{"compound": "theta-Al₂O₃", "system": "H–Ga complex (Hᵢ–Ga_Al), charge -1, C1 symmetry, local vibrational mode: the highest of 3, an asymmetric Al-H-Al stretch", "method": "DFT (r2SCAN)", "wave number within the harmonic approximation [cm-1]": 2072, "harmonic LVM frequency ω after D-for-H substitution at the defect [cm-1]": 1483}
{"compound": "clean wurtzite ZnO(10-10)", "system": "ordered monolayer of the thiol C11H22S (R-SH → RS* + H*, R = undec-10-enyl, H* on a surface anion), coverage 3.98 molecules nm⁻², 2 per surface cell", "method": "optB88-vdW on rev-vdW-DF2 geometries", "remark": "this kind of calculation missed its lab check; such changes were mostly too negative", "work function shift relative to the uncoated surface, from the vacuum potential step in the absence of band bending [eV]": -0.55}